We ran RPBE on olivine-type Cd2GeO4 (Pnma) and found that its energy of formation is -1.25 eV per atom.